{"compound": "hcp ruthenium", "space_group": "#194", "system": "Be(Ru)", "method": "DFT (PBEsol)", "remark": "this method missed its lab check", "change in defect formation energy at -1.5% volumetric strain under hydrostatic deformation [meV]": -100, "change in defect formation energy at +1.5% volumetric strain under hydrostatic deformation [meV]": 88, "formation energy shift under -2% in-plane biaxial strain on (001) [meV]": -254, "formation energy shift under +2% in-plane biaxial strain on (001) [meV]": 148, "change in defect formation energy at -1% strain under uniaxial stress along [100] [meV]": -45, "change in defect formation energy at +1% strain under uniaxial stress along [100] [meV]": 30}
{"compound": "acidic Si–C hydrolysis (cluster: SiF3-CH3, model for: low-k SiCOH, etchant: aq. H3O⁺)", "system": "no further explicit waters, etchant at 1 mol/L, direct path with no adduct", "method": "PBE0-D3(BJ)/SMD//B3LYP-D4", "remark": "this method missed its lab check; the change with temperature is unreliable; with so few waters the separated reactants lie too high, so the etchant seems too reactive", "log10 k (Eyring, per bond, k in s⁻¹, 80 °C, 1 M etchant)": -15.3, "log10 k (Eyring, per bond, k in s⁻¹, 160 °C, 1 M etchant)": -11.1}
{"compound": "beta-Si3N4 (0001) with 6.0 OH and 6.0 NH groups per nm²", "system": "reaction O-H* + HfCp(OMe)3 → O-Hf(C5H5)(OMe)2* + MeOH (HfCp(OMe)3 = (cyclopentadienyl)trimethoxohafnium), 1.50 nm² cell, gas at 10 Pa", "method": "transition-state theory on rev-vdW-DF2//r2SCAN+rVV10", "remark": "this method missed its lab check on sticking probabilities; the slab has a lower form", "lg(r_net / s⁻¹) per site, competing pathways excluded, T = 150 °C": 3.6, "lg(r_net / s⁻¹) per site, competing pathways excluded, T = 250 °C": 2.1, "lg(r_net / s⁻¹) per site, competing pathways excluded, T = 350 °C": 1.0, "lg(r_net / s⁻¹) per site, competing pathways excluded, T = 450 °C": 0.2}
{"compound": "monoclinic hafnium oxide", "system": "W(Hf), charge -2, spin 1, about C1 symmetry, nucleus: O with 3 Hf at 2.14 to 2.20 Å and 1 W at 2.36 Å, 2.36 Å from the atom with the most spin", "method": "HSE06 hybrid DFT", "remark": "this charge is never the stable one", "¹⁷O isotropic hyperfine coupling constant [MHz]": -7.74, "anisotropic part b of the ¹⁷O hyperfine interaction (A∥ = a_iso + 2b) [MHz]": -1.49, "e²qQ/h for ¹⁷O [MHz]": -0.68, "nuclear quadrupole coupling asymmetry η": 0.58, "site spin magnetisation (Voronoi-cell integration) [electrons]": 0.057, "PAW-sphere s spin population of the atom [electrons]": 0.002}
{"compound": "a free-standing (110) film of 2 cation layers cut from tetragonal (P42/nmc) Hf0.5Zr0.5O2", "system": "indexed on a 3.6 × 3.6 × 5.2 Å cell, Hf and Zr in alternate planes, in-plane lattice relaxed, with areas as cut, bare, held to its symmetry", "method": "r2SCAN+rVV10", "remark": "this method missed its lab check; the film left that phase as it relaxed, and what it became depends on the search", "deviation of the cation interplanar spacing d_1,2 from its bulk value (planes indexed from the surface, averaged over the two film surfaces) [%]": 2.3}
{"compound": "clean a-InGaZnO4 slab", "system": "C atom (bonded to 3 H and Ga; C-Ga 1.95 Å) of intact adsorbed GaMe3, coverage 0.86 per nm²", "method": "PBEsol ΔSCF on r2SCAN+rVV10 geometries", "remark": "not checked against measurements; one small patch, and a learned potential made the glass; at best metastable, as a reacted form is lower", "ΔBE(C 1s) vs. C bonded to 3 H and Ga in GaMe3(g) [eV]": -0.52}
{"compound": "clean (100) surface of TiN", "system": "reaction MoCp2H2 → C10H11Mo* + H* (by C-H scission, with the H going to the surface's N; MoCp2H2 = bis(cyclopentadienyl)dihydridomolybdenum), 1.16 nm² cell, gas at 10 Pa", "method": "transition-state theory on optB88-vdW//r2SCAN+rVV10", "remark": "r2SCAN+rVV10 missed its lab check on sticking probabilities; a higher saddle may lie on the way; crowded by its periodic images; the adsorbed molecule has a nearly broken bond; the product can fall back, so it assumes a further step that takes 1 s; with estimated vibrations", "lg(r_net / s⁻¹) per site, competing pathways excluded, T = 150 °C": -12.9, "lg(r_net / s⁻¹) per site, competing pathways excluded, T = 250 °C": -10.3, "lg(r_net / s⁻¹) per site, competing pathways excluded, T = 350 °C": -8.5, "lg(r_net / s⁻¹) per site, competing pathways excluded, T = 450 °C": -7.4}
{"compound": "single titanium atom substituted into the tungsten lattice 4.6 Å beneath the (100) face", "method": "rev-vdW-DF2", "remark": "this method missed its lab check on pure metals", "substitution energy of Ti for W relative to bulk Ti and bulk W [eV]": -0.47}